DFT results

Compound, Space group, Method, Result
NiMnS2, P-6m2, r²SCAN+rVV10, density 4.85 g/cm³; formation energy ΔEcp relative to the most competing phases 2 meV per atom; cohesive energy of the solid 4.43 eV/atom
fluorite CdF2(110) surface, Fm-3m, r²SCAN, surface formation energy 0.62 J m-2